Calculated properties

B1 zinc oxide
functional: an optimally tuned hybrid (PBE-based)
tuned SR EXX fraction: 23.7 %
spread of the Wannier function used for tuning: 1.01 Å²

cubic potassium tantalate
functional: an optimally tuned hybrid (PBE-based)
tuned SR EXX fraction: 24.2 %
spread of the Wannier function used for tuning: 1.22 Å²

lutetium chloride (P63/mmc)
functional: an optimally tuned hybrid (PBE-based)
tuned SR EXX fraction: 46.0 %
spread of the Wannier function used for tuning: 1.38 Å²

CsCd4As3 (P4/mmm)
functional: an optimally tuned hybrid (PBE-based)
tuned SR EXX fraction: 21.7 %
spread of the Wannier function used for tuning: 4.28 Å²

chalcopyrite copper aluminum ditelluride
functional: an optimally tuned hybrid (PBE-based)
tuned SR EXX fraction: 25.9 %
spread of the Wannier function used for tuning: 5.15 Å²

chalcopyrite AgGaSe2 (I-42d)
functional: an optimally tuned hybrid (PBE-based)
tuned SR EXX fraction: 30.9 %
spread of the Wannier function used for tuning: 2.45 Å²

SrCuSeF (P4/nmm)
functional: an optimally tuned hybrid (PBE-based)
tuned SR EXX fraction: 25.4 %
spread of the Wannier function used for tuning: 2.58 Å²

foordite (tin niobate)
functional: an optimally tuned hybrid (PBE-based)
tuned SR EXX fraction: 39.5 %
spread of the Wannier function used for tuning: 2.31 Å²

CsLaZnTe3 (Cmcm)
functional: an optimally tuned hybrid (PBE-based)
tuned SR EXX fraction: 37.4 %
spread of the Wannier function used for tuning: 3.41 Å²

CuCd2AlTe4 (I-42m)
functional: an optimally tuned hybrid (PBE-based)
tuned SR EXX fraction: 34.8 %
spread of the Wannier function used for tuning: 3.40 Å²

KCuZnTe2 (I-4m2)
functional: an optimally tuned hybrid (PBE-based)
tuned SR EXX fraction: 31.5 %
spread of the Wannier function used for tuning: 3.27 Å²

Nowotny–Juza lithium zinc phosphide
functional: an optimally tuned hybrid (PBE-based)
tuned SR EXX fraction: 23.1 %
spread of the Wannier function used for tuning: 3.63 Å²